Simulation summary

r²SCAN predicts that the rubidium chromium sulfide Rb3CrS4 (space group Fmm2) has a ρ of 2.91 g/cc, a cohesive energy of 3.30 eV atom⁻¹ and a DOS at the Fermi level of 0.50 per eV per atom.
r²SCAN predicts that Sr2HfTiO6 (space group Pc) has a ρ of 6.43 g/cc, an E_hull (compound itself excluded from the hull) of 11 meV atom⁻¹ and a cohesive energy of 6.71 eV atom⁻¹.
r²SCAN gives the lithium silver zirconium fluoride LiAgZr2F11 (space group C2/m) a ρ of 4.00 g/cc, an E_hull (compound itself excluded from the hull) of 42 meV atom⁻¹ and a cohesive energy of 5.05 eV atom⁻¹.
r²SCAN+U predicts that the francium nickel chloride Fr3NiCl5 (space group Cmcm) has a ρ of 4.64 g/cc and an E_hull (compound itself excluded from the hull) of 24 meV atom⁻¹.
r²SCAN predicts that intermetallic Li5Pt3 (space group R-3m) has a ρ of 9.71 g/cc, an E_hull (compound itself excluded from the hull) of 48 meV atom⁻¹, a cohesive energy of 3.65 eV atom⁻¹ and a DOS at the Fermi level of 0.23 per eV per atom.
r²SCAN predicts that the sodium palladium chloride Na2PdCl4 (space group P4/ncc) has a ρ of 2.85 g/cc, an E_hull (compound itself excluded from the hull) of -2 meV atom⁻¹ and a cohesive energy of 3.12 eV atom⁻¹.
r²SCAN+rVV10 gives TaI2Cl2 (space group Immm) a ρ of 5.50 g/cc, an E_hull (compound itself excluded from the hull) of 124 meV atom⁻¹ and a cohesive energy of 3.76 eV atom⁻¹.
r²SCAN predicts that the niobium tungsten oxide Nb3WO8 (space group P1) has a ρ of 7.06 g/cc, an E_hull (compound itself excluded from the hull) of 59 meV atom⁻¹, a cohesive energy of 6.76 eV atom⁻¹ and a DOS at the Fermi level of 0.33 per eV per atom.